Calculated properties

reconstructed, unterminated β-Si$_3$N$_4$(0001) slab, one impact of a neutral 25 eV O atom, incidence angle 0° from the normal, aimed 0.1 Å from the highest Si, line passing an Si (0.6 Å below the top) at 0.10 Å and an N (at the top) at 1.66 Å, 0 K by r2SCAN molecular dynamics (remark: one trajectory, not a mean) => kinetic energy of the atoms that stay (at the run's end, after 242 fs) 5.12 eV, gain in potential energy (at the run's end, after 242 fs) 8.53 eV, energy carried off by the damping that stands for the surrounding solid (at the run's end, after 242 fs) 8.63 eV
bare a-InGaZnO$_4$, one impact of a neutral 25 eV Ar atom, perpendicular impact, aimed 1.57 Å laterally from a Ga atom lying 1.9 Å beneath the top and 1.76 Å from an O atom 2.2 Å beneath the top, 0 K slab by r2SCAN molecular dynamics (remark: one trajectory, not a mean; a learned potential made the glass) => kinetic energy of the atoms that stay (at the run's end, after 280 fs) 8.15 eV, gain in potential energy (at the run's end, after 280 fs) 12.07 eV, energy carried off by the damping that stands for the surrounding solid (at the run's end, after 280 fs) 4.29 eV
bare TiN(100), one impact of a neutral 25 eV Ar atom, incident along the normal, on a line that passes 1.08 Å from N at the top and 1.12 Å from Ti 0.2 Å below the top, slab at 0 K by r2SCAN molecular dynamics (remark: one trajectory, not a mean) => kinetic energy of the atoms that stay (at the run's end, after 302 fs) 7.85 eV, gain in potential energy (at the run's end, after 302 fs) 6.25 eV, energy carried off by the damping that stands for the surrounding solid (at the run's end, after 302 fs) 7.56 eV
bare monoclinic HfO2(-111), one impact of a neutral 25 eV Ar atom, incident at 55° from the normal, on a line that passes 1.80 Å from Hf 1.2 Å below the top and 1.58 Å from O 0.4 Å below the top, slab at 0 K by r2SCAN molecular dynamics (remark: one trajectory, not a mean) => kinetic energy of the atoms that stay (at the run's end, after 235 fs) 7.28 eV, gain in potential energy (at the run's end, after 235 fs) 8.56 eV, energy carried off by the damping that stands for the surrounding solid (at the run's end, after 235 fs) 3.12 eV